DFT results

PbIrPAs (P3m1) was studied in r2SCAN, where its theoretical density equals 8.368 g/cm3, its average nearest-neighbor distance equals 2.418 Å, its unit-cell edge length a equals 3.730 Å, its lattice parameter c equals 8.320 Å and its avg. NN distance at the Ir site (4 neighbors) equals 2.282 Å. CaO₄ScY (I4mm) was studied in PBE, where its theoretical density equals 4.142 g/cm3, its average nearest-neighbor distance equals 2.074 Å, its unit-cell edge length a equals 3.985 Å, its lattice parameter c equals 12.01 Å and its avg. NN distance at the Sc site (6 neighbors) equals 2.052 Å. Within r2SCAN, L12 AuCu₃ (+1.6% biaxial strain parallel to (001)) is found to have a theoretical density of 12.22 g/cm3, an average nearest-neighbor distance of 2.634 Å, a shortest Au–neighbor distance in the first coordination shell of 2.634 Å, a maximum first-shell Au–neighbour separation r_max of 2.685 Å and a lattice strain Δd/d0 of the (001) planes of -2.287 %. Within rev-vdW-DF2, GeMgO₆Sn₂ (R3) is found to have a theoretical density of 5.748 g/cm3, an average nearest-neighbor distance of 2.085 Å, a unit-cell edge length a of 5.435 Å, a lattice parameter c of 14.58 Å and an avg. NN distance at the Sn site (6 neighbors) of 2.108 Å. ClInNaP (P6̄m2) was studied in PBE, where its theoretical density equals 2.745 g/cm3, its average nearest-neighbor distance equals 2.576 Å, its unit-cell edge length a equals 5.262 Å, its lattice parameter c equals 5.152 Å and its avg. NN distance at the Na site (2 neighbors) equals 2.576 Å. Within LDA, anatase-type O₂Zr is found to have a theoretical density of 4.902 g/cm3, an average nearest-neighbor distance of 2.052 Å, a unit-cell edge length a of 3.973 Å, a lattice parameter c of 10.58 Å and an avg. NN distance at the Zr site (6 neighbors) of 2.078 Å. When O2Zr (monoclinic, P21/c) is measured, the density is 5.7 g/cm³. Within r2SCAN, Cl₆InKLiRb (F4̄3m) is found to have a theoretical density of 2.951 g/cm3, an average nearest-neighbor distance of 2.729 Å, a unit-cell edge length a of 10.11 Å and an avg. NN distance at the Li site (6 neighbors) of 2.539 Å. SSe₃TiW (P3m1) was studied in PBE+D3(BJ), where its theoretical density equals 7.025 g/cm3, its average nearest-neighbor distance equals 2.499 Å, its unit-cell edge length a equals 3.314 Å, its lattice parameter c equals 12.44 Å and its avg. NN distance at the Ti site (6 neighbors) equals 2.528 Å. Within PBE, K₂La₂O₁₀Zr₃ (I4/mmm) is found to have a theoretical density of 4.961 g/cm3, an average nearest-neighbor distance of 2.181 Å, a unit-cell edge length a of 4.101 Å, a lattice parameter c of 31.44 Å and an average first-shell bond length around the Zr site of 2.026 Å. Within PBE, Y2Sc2GaN5 (R3m) is found to have a theoretical density of 5.438 g/cm3, an average nearest-neighbor distance of 2.299 Å, a unit-cell edge length a of 3.297 Å, a lattice parameter c of 39.65 Å and an avg. NN distance at the Ga site (6 neighbors) of 2.240 Å. Cu₂GeO₆Sn (R3) was studied in PBE, where its theoretical density equals 6.276 g/cm3, its average nearest-neighbor distance equals 1.979 Å, its unit-cell edge length a equals 5.212 Å and its lattice parameter c equals 13.99 Å. HfMo₂N₃ (Immm) was studied in PBEsol, where its theoretical density equals 10.81 g/cm3, its average nearest-neighbor distance equals 2.130 Å, its unit-cell edge length a equals 3.047 Å, its b-axis lattice constant equals 4.331 Å, its lattice parameter c equals 9.599 Å and its avg. NN distance at the Mo site (6 neighbors) equals 2.227 Å. CdGa₄O₈Zn (F4̄3m) (-1.5% biaxial strain parallel to (001)) was studied in PBEsol, where its theoretical density equals 6.383 g/cm3, its average nearest-neighbor distance equals 1.993 Å, its shortest Zn–neighbor distance in the first coordination shell equals 2.008 Å, its maximum first-shell Zn–neighbour separation r_max equals 2.008 Å and its lattice strain Δd/d0 of the (001) planes equals 1.997 %. CdGa₂Sb₄Sn (Cm) was studied in PBEsol, where its theoretical density equals 5.670 g/cm3, its average nearest-neighbor distance equals 2.686 Å, its unit-cell edge length a equals 14.84 Å, its b-axis lattice constant equals 4.451 Å, its lattice parameter c equals 7.719 Å and its lattice angle β of the conventional cell equals 99.83 °. B-type O₃Sc₂ (C2/m) was studied in PBEsol, where its theoretical density equals 4.200 g/cm3, its average nearest-neighbor distance equals 2.063 Å, its unit-cell edge length a equals 13.16 Å, its b-axis lattice constant equals 3.179 Å, its lattice parameter c equals 7.959 Å and its lattice angle β of the conventional cell equals 100.6 °. Experiment gives it a density of 4.163 g/cm³ (monoclinic). Within rev-vdW-DF2, Cu₃O₄Pb (Cm) is found to have a theoretical density of 7.462 g/cm3, an average nearest-neighbor distance of 1.972 Å, a unit-cell edge length a of 5.927 Å, a b-axis lattice constant of 3.756 Å, a lattice parameter c of 9.496 Å and a lattice angle β of the conventional cell of 103.4 °.